{"formula": "Zr2TiNi3PdAs4", "sg": "No. 6", "xc": "DFT (r2SCAN)", "mean Zr Bader volume [Å³]": 13.6, "mean Ti Bader volume [Å³]": 10.8, "mean Ni Bader volume [Å³]": 13.2, "mean Pd Bader volume [Å³]": 17.2, "mean As Bader volume [Å³]": 20.7}
{"formula": "CaHf15O31", "sg": "No. 1", "xc": "DFT (r2SCAN)", "mean Ca Bader volume [Å³]": 11.9, "mean Hf Bader volume [Å³]": 10.0, "mean O Bader volume [Å³]": 12.2}
{"formula": "RaReN3", "sg": "C2/c", "xc": "DFT (r2SCAN)", "mean Ra Bader volume [Å³]": 29.1, "mean Re Bader volume [Å³]": 13.9, "mean N Bader volume [Å³]": 18.7}
{"formula": "CuIn", "sg": "No. 63", "xc": "DFT (r2SCAN)", "mean Cu Bader volume [Å³]": 15.1, "mean In Bader volume [Å³]": 19.8}
{"formula": "CePaN2", "sg": "No. 166", "xc": "DFT (r2SCAN)", "mean Ce Bader volume [Å³]": 19.5, "mean Pa Bader volume [Å³]": 17.8, "mean N Bader volume [Å³]": 13.0}
{"formula": "C14H26CdN2O12", "sg": "No. 2", "xc": "r2SCAN+rVV10", "mean N Bader volume [Å³]": 13.8, "mean H Bader volume [Å³]": 3.5, "mean Cd Bader volume [Å³]": 14.7, "mean C Bader volume [Å³]": 9.3, "mean O Bader volume [Å³]": 18.1}
{"formula": "ScPt2Zn3", "sg": "No. 191", "xc": "DFT (r2SCAN)", "mean Sc Bader volume [Å³]": 12.3, "mean Pt Bader volume [Å³]": 21.4, "mean Zn Bader volume [Å³]": 13.9}
{"formula": "PdSn(BO3)2", "sg": "No. 2", "xc": "DFT (r2SCAN)", "mean Pd Bader volume [Å³]": 15.4, "mean Sn Bader volume [Å³]": 9.8, "mean B Bader volume [Å³]": 1.5, "mean O Bader volume [Å³]": 12.8}
{"formula": "C6H4CdN4S2", "sg": "P21/m", "xc": "r2SCAN+rVV10", "mean Cd Bader volume [Å³]": 15.6, "mean C Bader volume [Å³]": 10.2, "mean N Bader volume [Å³]": 17.1, "mean H Bader volume [Å³]": 6.2, "mean S Bader volume [Å³]": 29.7}
{"formula": "Cs2Li2SnBr6", "sg": "No. 12", "xc": "r2SCAN+rVV10", "mean Cs Bader volume [Å³]": 41.3, "mean Li Bader volume [Å³]": 4.1, "mean Sn Bader volume [Å³]": 23.3, "mean Br Bader volume [Å³]": 45.3}
{"formula": "YNi2Cu10", "sg": "No. 69", "xc": "DFT (r2SCAN)", "mean Y Bader volume [Å³]": 14.3, "mean Ni Bader volume [Å³]": 12.1, "mean Cu Bader volume [Å³]": 12.6}
{"formula": "CaNi3ZnAl", "sg": "No. 10", "xc": "DFT (r2SCAN)", "mean Ca Bader volume [Å³]": 12.9, "mean Ni Bader volume [Å³]": 16.7, "mean Zn Bader volume [Å³]": 16.6, "mean Al Bader volume [Å³]": 9.0}
{"formula": "Sn8Sb4Te3", "sg": "No. 12", "xc": "r2SCAN+rVV10", "mean Sn Bader volume [Å³]": 29.0, "mean Sb Bader volume [Å³]": 33.1, "mean Te Bader volume [Å³]": 35.1}
{"formula": "Ba2Zn4InGe3", "sg": "No. 115", "xc": "DFT (r2SCAN)", "mean Ba Bader volume [Å³]": 25.9, "mean Zn Bader volume [Å³]": 17.7, "mean In Bader volume [Å³]": 25.0, "mean Ge Bader volume [Å³]": 25.5}
{"formula": "KCaMnCl6", "sg": "No. 15", "xc": "r2SCAN+U+rVV10", "mean K Bader volume [Å³]": 21.6, "mean Ca Bader volume [Å³]": 13.2, "mean Mn Bader volume [Å³]": 9.5, "mean Cl Bader volume [Å³]": 33.9}
{"formula": "VPd4Cu", "sg": "No. 47", "xc": "DFT (r2SCAN)", "mean V Bader volume [Å³]": 10.2, "mean Pd Bader volume [Å³]": 15.8, "mean Cu Bader volume [Å³]": 11.5}